{"compound": "Y2AuSn", "space_group": "Amm2, #38", "method": "r2SCAN with spin-orbit coupling", "Fermi-surface-averaged spin splitting in r²SCAN [meV]": 116}
{"compound": "WAlSi", "space_group": "P3_212, #153", "method": "r2SCAN with spin-orbit coupling", "Fermi-surface-averaged spin splitting in r²SCAN [meV]": 98}
{"compound": "NaHf2ZrN4", "space_group": "R3m, #160", "method": "r2SCAN with spin-orbit coupling", "Fermi-surface-averaged spin splitting in r²SCAN [meV]": 5}
{"compound": "Y4Ni3Ge", "space_group": "Pmm2, #25", "method": "r2SCAN with spin-orbit coupling", "Fermi-surface-averaged spin splitting in r²SCAN [meV]": 12}
{"compound": "Y2NiAu", "space_group": "Amm2", "method": "r2SCAN with spin-orbit coupling", "Fermi-surface-averaged spin splitting in r²SCAN [meV]": 118}
{"compound": "Y2Rh3Sn5", "space_group": "Cmc2_1, #36", "method": "r2SCAN with spin-orbit coupling", "Fermi-surface-averaged spin splitting in r²SCAN [meV]": 21}
{"compound": "Pd2BiTe", "space_group": "P-6m2", "method": "r2SCAN with spin-orbit coupling", "Fermi-surface-averaged spin splitting in r²SCAN [meV]": 119}